Calculated properties

SevenNet-0 (machine-learned potential) gives Rh2Co3Cr2V [C2/m] an enthalpy of formation of 0.0 eV per atom.
r²SCAN predicts that ScLaP [I4/mmm] has an enthalpy of formation of -1.2 eV per atom.
rVV10 gives a two-dimensional crystal of MoWS2Se2 [P2/m] (1-layer slab) an enthalpy of formation of -0.6 eV per atom.
GGA-PBEsol gives Cu8Ru [I4/mmm] an enthalpy of formation of 0.1 eV per atom.
GGA-PBEsol gives Ir2MgO6 [P4_2/mnm] an enthalpy of formation of -1.3 eV per atom.
vdW-DF gives Sn4AuSb2 [C2/m] (remark: doubtful: it includes the strain energy of another functional's geometry) an enthalpy of formation of 0.1 eV per atom.
MACE-MPA-0 (machine-learned potential) predicts that NiPd2Sc [P4/mmm] has an enthalpy of formation of -0.7 eV per atom.
optB88-vdW gives a two-dimensional crystal of Sr2TeBr2 [R-3m] (1-layer slab) an enthalpy of formation of -2.1 eV per atom.
MACE-MPA-0 (machine-learned potential) predicts that TiTa2HfSi2 [Pmc2_1] has an enthalpy of formation of -0.6 eV per atom.
HSE gives InBi3Se6 [Cmc2_1] an enthalpy of formation of -0.4 eV per atom.
LDA gives Ba2SiO2S2 [P21/m] (remark: doubtful: it includes the strain energy of another functional's geometry) an enthalpy of formation of -2.6 eV per atom.
rVV10 predicts that SnHf2S6 [P-31m] has an enthalpy of formation of -1.2 eV per atom.
r²SCAN predicts that CrRb3H6 [Fm-3m] has an enthalpy of formation of -0.3 eV per atom.
MACE-MPA-0 (machine-learned potential) predicts that Al2In2Sc3N7 [R-3m] has an enthalpy of formation of -1.0 eV per atom.
GGA-PBEsol predicts that In2Ba4Te5Se3 [P1] has an enthalpy of formation of -1.2 eV per atom.
GGA-PBEsol gives ZrRhGa [P-62m] an enthalpy of formation of -0.9 eV per atom.
MACE-MPA-0+D3(BJ) (machine-learned potential) predicts that HfSeH2 [R-3m] has an enthalpy of formation of -0.9 eV per atom.
r²SCAN predicts that Ru5Ni [R32] has an enthalpy of formation of 0.1 eV per atom.
MACE-MPA-0 (machine-learned potential) gives ScLaO3 [R3c] an enthalpy of formation of -3.7 eV per atom.
HSE predicts that Zr5C4 [R-3m] (remark: doubtful: it includes the strain energy of another functional's geometry) has an enthalpy of formation of -0.9 eV per atom.
GGA-PBEsol gives Pt2IrNb3 [P4/mmm] an enthalpy of formation of -0.6 eV per atom.
LDA predicts that HgCd3S3Se [Cm] (remark: doubtful: it includes the strain energy of another functional's geometry) has an enthalpy of formation of -0.6 eV per atom.
HSE predicts that Al2SnTe [I-42d] has an enthalpy of formation of -0.2 eV per atom.
vdW-DF2 predicts that Cu8Fe [I4/mmm] (remark: not the ground state; doubtful: it includes the strain energy of another functional's geometry) has an enthalpy of formation of 0.2 eV per atom.
HSE predicts that Al4NiPtRu2 [P4mm] (remark: doubtful: it includes the strain energy of another functional's geometry) has an enthalpy of formation of -0.9 eV per atom.
GGA-PBEsol predicts that Cd2RbKF6 [Fm-3m] has an enthalpy of formation of -2.4 eV per atom.
HSE predicts that Al5Fe2Ti [I4/mmm] (remark: doubtful: it includes the strain energy of another functional's geometry) has an enthalpy of formation of -0.3 eV per atom.
MS-PBEl gives HgIn6Te4 [P-1] (remark: doubtful: it includes the strain energy of another functional's geometry) an enthalpy of formation of -0.2 eV per atom.
HSE predicts that Ti2WS6 [P-31m] (remark: doubtful: it includes the strain energy of another functional's geometry) has an enthalpy of formation of -1.0 eV per atom.
r²SCAN gives ZrHfCSb [P-3m1] an enthalpy of formation of -0.9 eV per atom.
MACE-MPA-0 (machine-learned potential) predicts that MnFe8 [I4/mmm] has an enthalpy of formation of 0.0 eV per atom.
rVV10 gives a two-dimensional crystal of MnTe2 [P-3m1] (1-layer slab) an enthalpy of formation of 0.0 eV per atom.